Computed values

Task: estimate the PBE result for Nb2S5 (Cmmm).
Answer: E_form -0.61 eV atom⁻¹

Task: estimate the PBEsol result for Pb₂SSe (P4/mmm) (-1% [001] uniaxial strain).
Answer: energy difference ΔE with respect to the unstrained lattice 1.268 meV per atom and uniaxial normal stress (compression negative) -1.483 GPa